DFT results

Formula & Symmetry & Method & Result \\
\hline
tetragonal strontium orthostannate (Sr$_{2}$SnO$_{4}$) & P4$_{2}$/ncm, tetragonal & r²SCAN+rVV10 & volume 15 Å³/atom \\
orthorhombic Na$_{2}$PdSe$_{2}$ & Cmc2$_{1}$, orthorhombic & r²SCAN & ΔH$_{f}$ -1.0 eV/atom \\
KGaTe2 & I-42d & r²SCAN & ρ 4.15 g/cm³; energy relative to competing phases 34 meV per atom; cohesive energy (E$_{coh}$) 2.87 eV/atom \\
X2-scandium oxyorthosilicate & - & r²SCAN+rVV10 & ΔH$_{f}$ -3.6 eV/atom \\